SnHg3S4 in P-43m, no. 215 | DFT-r2SCAN | formation energy: -0.19 eV per atom
ordered Mg0.5Hg0.5S in Pmc2_1, no. 26, (010) slab, 21.0 Å slab | TASK | electron affinity: 4.11 eV
Ca3RhZn3 in P-1, Cu substituting for Zn (3-fold site), 1 in 12 | DFT-r2SCAN | density of states within about 0.4 eV of the Fermi level: 0.567 states/eV per atom
RbSnInCl6 in P312, no. 149, (11-20) slab, 14.1 Å slab | HISS | electron affinity: 3.08 eV
Li3Ba2TaN4 in C2/c, no. 15, (001) slab, 19.2 Å slab | BEEF-vdW (remark: doubtful: it includes the strain energy of another functional's geometry) | surface energy: 0.89 J/m²
Nb4SnC2S in P-6m2, (11-20) surface, 8.1 Å film | HISS | calculated band gap: 0.00 eV
ZrRh8Sb2 in Immm, no. 71, neutral V_{Sb}, vs. pure elements, 33 atoms/cell | PET-OMat-S (machine-learned potential) | formation energy: 3.45 eV
TiVWFe5Co4 in P1 | DFT-PBEsol | net magnetic moment: 0.38 μB per atom